Simulation summary

r2SCAN predicts that an In atom (with a share of the trapped electrons; neighbours O at 2.15, 2.29, 2.31 and 2.54 Å; nearest metal In at 2.86 Å; 3.44 Å from the defect) at interstitial H (charge -1; as a hydroxyl; nearest metals In at 2.6 Å, Zn at 2.6 Å, Ga at 3.0 Å, Ga at 3.0 Å and Ga at 3.1 Å) in low-density non-crystalline InGaZnO4 (mass density 5.24 g/cm³) (remark: not checked against measurements; a learned potential made the glass; metals trap two of the electrons, and in HSE06 such forms are almost never as stable as charge +1; without the cell's charged background, about 0.2 eV higher per unit of positive charge; with the core hole its sign may differ) has an In 1s binding energy shift in the initial-state approximation, relative to the In mean in the pristine film of 0.40 eV and a defect-induced initial-state shift in the In 1s binding energy of the same atom of 0.25 eV.